First-principles data

L12 Ir3Hf, Y incorporated on the Hf sublattice (YHf), 1 in 8 | PBE | substitution energy E_sub: 1.63 eV
wurtzite ZnS (P63mc), Se substituting for S, 1 in 18 | PBE | substitution energy E_sub: 0.29 eV
rhombohedral Ca2Si3C (R32, no. 155), P incorporated on the C sublattice (PC), 1 in 4 | PET-OMat-S (machine-learned potential) | substitution energy E_sub: -1.60 eV
tetragonal AlBN2 (P-4m2, no. 115), Pb incorporated on the Al sublattice (PbAl), 1 in 8 | PBEsol | substitution energy E_sub: 8.46 eV
rhombohedral NbTaLiKO6 (R3, no. 146), Ba incorporated on the K sublattice (BaK), 1 in 4 | PET-OMat-S+D3(BJ) (machine-learned potential) | substitution energy E_sub: -1.88 eV
ZrTa4C5 (I4/m), Ge substituting for C (next to 4 Ta and 2 Zr), 1 in 15 | PBEsol | substitution energy E_sub: 3.97 eV
monoclinic WZnO4 (P2/c, no. 13), Cl incorporated on the O sublattice (ClO) (2-fold site), 1 in 16 | PBEsol | substitution energy E_sub: 3.31 eV
In2Ga3As5 (Cm), Pb substituting for In (site 2 of 2), 1 in 6 | PBEsol+D3(BJ) (remark: doubtful: it includes the strain energy of another functional's geometry) | substitution energy E_sub: 1.34 eV